Calculated properties

the aqueous cleavage of the Si-Si bond of SiH(SiH3)2-SiH3 (a cluster model of silicon) by OH⁻ with N(CH3)4⁺, 3 further explicit waters, etchant at 1 mol/L, its parts already together, associative path by ωB97M-V/C-PCM//B3LYP-D4 (remark: this method missed its lab check; the change with temperature is unreliable) => log10 of the Eyring rate per bond in s⁻¹ (80 °C, 1 mol/L of preassociated etchant) 5.8